Computed values

formula	case	method	remark	result
gas-phase reaction SnEt4 + HF → SnEt3F + C2H6	-	transition-state theory on PBE0-D3(BJ)	not checked against measurements; the barrier from the reactants' complex may be much higher	common logarithm of the pseudo-unimolecular rate constant in s⁻¹ at 200 °C with the co-reactant at 100 Pa -5.6; common logarithm of the pseudo-unimolecular rate constant in s⁻¹ at 300 °C with the co-reactant at 100 Pa -4.1; common logarithm of the pseudo-unimolecular rate constant in s⁻¹ at 400 °C with the co-reactant at 100 Pa -3.0
gas-phase reaction CoCp(cod) + NH3 → Co(NH2)(cod) + CpH	cod: 1,5-cyclooctadiene	transition-state theory on PBE0-D3(BJ)	not checked against measurements; the products need a change of spin; the barrier from the reactants' complex may be much higher	common logarithm of the pseudo-unimolecular rate constant in s⁻¹ at 200 °C with the co-reactant at 100 Pa -19.3; common logarithm of the pseudo-unimolecular rate constant in s⁻¹ at 300 °C with the co-reactant at 100 Pa -15.4; common logarithm of the pseudo-unimolecular rate constant in s⁻¹ at 400 °C with the co-reactant at 100 Pa -12.7
the gas-phase reaction SnCl4 + H2S → SnCl3(SH) + HCl	-	transition-state theory on CCSD(T)//PBE0-D3(BJ)	not checked against measurements; the barrier from the reactants' complex may be much higher	common logarithm of the pseudo-unimolecular rate constant in s⁻¹ at 200 °C with the co-reactant at 100 Pa -6.2; common logarithm of the pseudo-unimolecular rate constant in s⁻¹ at 300 °C with the co-reactant at 100 Pa -4.6; common logarithm of the pseudo-unimolecular rate constant in s⁻¹ at 400 °C with the co-reactant at 100 Pa -3.4
gas-phase reaction Rh(iPr-amd)(C2H4)2 + NH3 → Rh(NH2)(C2H4)2 + HiPr-amd	iPr-amd: N,N'-diisopropylacetamidinato	transition-state theory on CCSD(T)//PBE0-D3(BJ)	not checked against measurements; the saddle lies below the separated products; the barrier from the reactants' complex may be much higher	common logarithm of the pseudo-unimolecular rate constant in s⁻¹ at 200 °C with the co-reactant at 100 Pa -5.0; common logarithm of the pseudo-unimolecular rate constant in s⁻¹ at 300 °C with the co-reactant at 100 Pa -2.4; common logarithm of the pseudo-unimolecular rate constant in s⁻¹ at 400 °C with the co-reactant at 100 Pa -0.6
gas-phase reaction SiHCl3 + NH3 → SiCl3(NH2) + H2	-	transition-state theory on r²SCAN-D4//PBE0-D3(BJ)	not checked against measurements; the barrier from the reactants' complex may be much higher	common logarithm of the pseudo-unimolecular rate constant in s⁻¹ at 200 °C with the co-reactant at 100 Pa -12.7; common logarithm of the pseudo-unimolecular rate constant in s⁻¹ at 300 °C with the co-reactant at 100 Pa -10.0; common logarithm of the pseudo-unimolecular rate constant in s⁻¹ at 400 °C with the co-reactant at 100 Pa -8.1
gas-phase reaction SbBr3 + H2O → SbBr2(OH) + HBr	-	transition-state theory on CCSD(T)//PBE0-D3(BJ)	not checked against measurements; the saddle lies below the separated products; the barrier from the reactants' complex may be much higher	common logarithm of the pseudo-unimolecular rate constant in s⁻¹ at 200 °C with the co-reactant at 100 Pa -3.0; common logarithm of the pseudo-unimolecular rate constant in s⁻¹ at 300 °C with the co-reactant at 100 Pa -2.0; common logarithm of the pseudo-unimolecular rate constant in s⁻¹ at 400 °C with the co-reactant at 100 Pa -1.2
gas-phase reaction SiH2I2 + NH3 → SiH2I(NH2) + HI	-	transition-state theory on CCSD(T)//PBE0-D3(BJ)	not checked against measurements; the barrier from the reactants' complex may be much higher	common logarithm of the pseudo-unimolecular rate constant in s⁻¹ at 200 °C with the co-reactant at 100 Pa 0.5; common logarithm of the pseudo-unimolecular rate constant in s⁻¹ at 300 °C with the co-reactant at 100 Pa 0.9; common logarithm of the pseudo-unimolecular rate constant in s⁻¹ at 400 °C with the co-reactant at 100 Pa 1.2
gas-phase reaction TiCp(NMe2)3 + NH3 → TiCp(NH2)(NMe2)2 + HNMe2	-	transition-state theory on r²SCAN-D4//PBE0-D3(BJ)	not checked against measurements; the barrier from the reactants' complex may be much higher	common logarithm of the pseudo-unimolecular rate constant in s⁻¹ at 200 °C with the co-reactant at 100 Pa -5.9; common logarithm of the pseudo-unimolecular rate constant in s⁻¹ at 300 °C with the co-reactant at 100 Pa -4.6; common logarithm of the pseudo-unimolecular rate constant in s⁻¹ at 400 °C with the co-reactant at 100 Pa -3.7
gas-phase reaction SiMe3Cl + HF → SiMe2FCl + CH4	-	transition-state theory on ωB97M-V//PBE0-D3(BJ)	not checked against measurements; the barrier from the reactants' complex may be much higher	common logarithm of the pseudo-unimolecular rate constant in s⁻¹ at 200 °C with the co-reactant at 100 Pa -12.0; common logarithm of the pseudo-unimolecular rate constant in s⁻¹ at 300 °C with the co-reactant at 100 Pa -9.5; common logarithm of the pseudo-unimolecular rate constant in s⁻¹ at 400 °C with the co-reactant at 100 Pa -7.7
gas-phase reaction SiI4 + H2O → SiI3(OH) + HI	-	transition-state theory on ωB97M-V//PBE0-D3(BJ)	not checked against measurements; the barrier from the reactants' complex may be much higher	common logarithm of the pseudo-unimolecular rate constant in s⁻¹ at 200 °C with the co-reactant at 100 Pa -5.4; common logarithm of the pseudo-unimolecular rate constant in s⁻¹ at 300 °C with the co-reactant at 100 Pa -3.9; common logarithm of the pseudo-unimolecular rate constant in s⁻¹ at 400 °C with the co-reactant at 100 Pa -2.8
gas-phase reaction AlEt2Cl + NH3 → AlEtCl(NH2) + C2H6	-	transition-state theory on ωB97M(2)//PBE0-D3(BJ)	not checked against measurements; the barrier from the reactants' complex may be much higher	common logarithm of the pseudo-unimolecular rate constant in s⁻¹ at 200 °C with the co-reactant at 100 Pa 0.0; common logarithm of the pseudo-unimolecular rate constant in s⁻¹ at 300 °C with the co-reactant at 100 Pa 0.4; common logarithm of the pseudo-unimolecular rate constant in s⁻¹ at 400 °C with the co-reactant at 100 Pa 0.8
gas-phase reaction Mg(dmap)2 + H2O → Mg(OH)(dmap) + Hdmap	dmap: 1-dimethylamino-2-propoxo	transition-state theory on r²SCAN-D4//PBE0-D3(BJ)	not checked against measurements; the saddle lies below the separated products; the reactants first form a complex; the barrier from the reactants' complex may be much higher	common logarithm of the pseudo-unimolecular rate constant in s⁻¹ at 200 °C with the co-reactant at 100 Pa 2.4; common logarithm of the pseudo-unimolecular rate constant in s⁻¹ at 300 °C with the co-reactant at 100 Pa 3.7; common logarithm of the pseudo-unimolecular rate constant in s⁻¹ at 400 °C with the co-reactant at 100 Pa 4.7
gas-phase reaction TaI5 + NH3 → TaI4(NH2) + HI	-	transition-state theory on ωB97M(2)//ωB97M-V	not checked against measurements; the barrier from the reactants' complex may be much higher	common logarithm of the pseudo-unimolecular rate constant in s⁻¹ at 200 °C with the co-reactant at 100 Pa -1.8; common logarithm of the pseudo-unimolecular rate constant in s⁻¹ at 300 °C with the co-reactant at 100 Pa -1.1; common logarithm of the pseudo-unimolecular rate constant in s⁻¹ at 400 °C with the co-reactant at 100 Pa -0.6
gas-phase reaction GeMe4 + H2S → GeMe3(SH) + CH4	-	transition-state theory on PBE0-D3(BJ)	not checked against measurements; the barrier from the reactants' complex may be much higher	common logarithm of the pseudo-unimolecular rate constant in s⁻¹ at 200 °C with the co-reactant at 100 Pa -17.7; common logarithm of the pseudo-unimolecular rate constant in s⁻¹ at 300 °C with the co-reactant at 100 Pa -14.0; common logarithm of the pseudo-unimolecular rate constant in s⁻¹ at 400 °C with the co-reactant at 100 Pa -11.4
gas-phase reaction Al(OEt)3 + H2O → Al(OH)(OEt)2 + EtOH	-	transition-state theory on CCSD(T)//PBE0-D3(BJ)	not checked against measurements; the saddle lies below the separated products; the reactants first form a complex; the barrier from the reactants' complex may be much higher	common logarithm of the pseudo-unimolecular rate constant in s⁻¹ at 400 °C with the co-reactant at 100 Pa 6.4
gas-phase reaction CoCl2 + H2 → CoHCl + HCl	-	transition-state theory on PBE0-D3(BJ)	not checked against measurements; the saddle lies below the separated products; oxidative addition wasn't searched	common logarithm of the pseudo-unimolecular rate constant in s⁻¹ at 200 °C with the co-reactant at 100 Pa -8.1; common logarithm of the pseudo-unimolecular rate constant in s⁻¹ at 300 °C with the co-reactant at 100 Pa -5.7; common logarithm of the pseudo-unimolecular rate constant in s⁻¹ at 400 °C with the co-reactant at 100 Pa -4.1
gas-phase reaction TiCp2Cl2 + NH3 → TiCpCl2(NH2) + CpH	-	transition-state theory on ωB97M-V//PBE0-D3(BJ)	not checked against measurements; the barrier from the reactants' complex may be much higher	common logarithm of the pseudo-unimolecular rate constant in s⁻¹ at 200 °C with the co-reactant at 100 Pa -11.5; common logarithm of the pseudo-unimolecular rate constant in s⁻¹ at 300 °C with the co-reactant at 100 Pa -9.0; common logarithm of the pseudo-unimolecular rate constant in s⁻¹ at 400 °C with the co-reactant at 100 Pa -7.2
the gas-phase reaction AsMe3 + H2O → AsMe2(OH) + CH4	-	transition-state theory on PBE0-D3(BJ)	not checked against measurements; the barrier from the reactants' complex may be much higher	common logarithm of the pseudo-unimolecular rate constant in s⁻¹ at 200 °C with the co-reactant at 100 Pa -23.7; common logarithm of the pseudo-unimolecular rate constant in s⁻¹ at 300 °C with the co-reactant at 100 Pa -19.0; common logarithm of the pseudo-unimolecular rate constant in s⁻¹ at 400 °C with the co-reactant at 100 Pa -15.7
the gas-phase reaction Ru(dmpd)2 + H2 → Ru(dmpd)H + Hdmpd	dmpd: 2,4-dimethylpentadienyl	transition-state theory on ωB97M-V//PBE0-D3(BJ)	not checked against measurements; the saddle lies below the separated products; oxidative addition wasn't searched	common logarithm of the pseudo-unimolecular rate constant in s⁻¹ at 200 °C with the co-reactant at 100 Pa -11.7; common logarithm of the pseudo-unimolecular rate constant in s⁻¹ at 300 °C with the co-reactant at 100 Pa -7.5; common logarithm of the pseudo-unimolecular rate constant in s⁻¹ at 400 °C with the co-reactant at 100 Pa -4.6
the gas-phase reaction Rh(iPr-amd)(chd) + H2 → RhH(chd) + HiPr-amd	chd: 1,3-cyclohexadiene, iPr-amd: N,N'-diisopropylacetamidinato	transition-state theory on ωB97M-V//PBE0-D3(BJ)	not checked against measurements; the saddle lies below the separated products; unsure, as CCSD(T) disagrees; oxidative addition wasn't searched	common logarithm of the pseudo-unimolecular rate constant in s⁻¹ at 200 °C with the co-reactant at 100 Pa -4.6; common logarithm of the pseudo-unimolecular rate constant in s⁻¹ at 300 °C with the co-reactant at 100 Pa -2.4; common logarithm of the pseudo-unimolecular rate constant in s⁻¹ at 400 °C with the co-reactant at 100 Pa -1.6
gas-phase reaction AlEt2Cl + HF → AlEt2F + HCl	-	transition-state theory on r²SCAN-D4//PBE0-D3(BJ)	not checked against measurements; the saddle lies below the separated products; the reactants first form a complex; the barrier from the reactants' complex may be much higher; at the collision or kT/h limit	common logarithm of the pseudo-unimolecular rate constant in s⁻¹ at 200 °C with the co-reactant at 100 Pa 7.0; common logarithm of the pseudo-unimolecular rate constant in s⁻¹ at 300 °C with the co-reactant at 100 Pa 6.9
the gas-phase reaction Sn(dmap)2 + H2O → Sn(OH)(dmap) + Hdmap	dmap: 1-dimethylamino-2-propoxo	transition-state theory on CCSD(T)//PBE0-D3(BJ)	not checked against measurements; the saddle lies below the separated products; the barrier from the reactants' complex may be much higher	common logarithm of the pseudo-unimolecular rate constant in s⁻¹ at 200 °C with the co-reactant at 100 Pa -2.3; common logarithm of the pseudo-unimolecular rate constant in s⁻¹ at 300 °C with the co-reactant at 100 Pa -1.6; common logarithm of the pseudo-unimolecular rate constant in s⁻¹ at 400 °C with the co-reactant at 100 Pa -1.0
gas-phase reaction Sc(OMe)3 + H2O → Sc(OH)(OMe)2 + MeOH	-	transition-state theory on r²SCAN-D4//PBE0-D3(BJ)	not checked against measurements; the saddle lies below the separated products; the reactants first form a complex; the barrier from the reactants' complex may be much higher; at the collision or kT/h limit	common logarithm of the pseudo-unimolecular rate constant in s⁻¹ at 400 °C with the co-reactant at 100 Pa 6.9
gas-phase reaction AsEt3 + NH3 → AsEt2(NH2) + C2H6	-	transition-state theory on ωB97M-V//PBE0-D3(BJ)	not checked against measurements; the barrier from the reactants' complex may be much higher	common logarithm of the pseudo-unimolecular rate constant in s⁻¹ at 200 °C with the co-reactant at 100 Pa -26.4; common logarithm of the pseudo-unimolecular rate constant in s⁻¹ at 300 °C with the co-reactant at 100 Pa -21.3; common logarithm of the pseudo-unimolecular rate constant in s⁻¹ at 400 °C with the co-reactant at 100 Pa -17.7